Simulation summary

When the (010) surface of Ga5PAs3Sb in Imm2 (4.0 Å film) is calculated with DFT-r2SCAN, the electron affinity is 3.74 eV. When the (11-20) face of Pb2O3 (lead sesquioxide) in R-3 (t_film = 5.8 Å) is calculated with DFT-HSE06, the electron affinity is 4.15 eV. We ran TASK on the (11-20) face of Cd2PbSTe2 in P3m1 (t_film = 9.3 Å) and found that its electron affinity is 2.47 eV. When the (110) face of CdCN2 (cadmium cyanamide) in I-42d (t_film = 6.9 Å) is calculated with WC, the electron affinity is 3.39 eV.